r2SCAN meta-GGA predicts that IrAl (CsCl prototype), Σ5 (310)[001] symmetric tilt GB, Ta on Al site (one solute atom per 0.85 nm²) (remark: not checked against measurements) has a solute segregation energy to the energetically preferred site from a substitutional site in bulk IrAl (negative if bound) of -1.69 eV.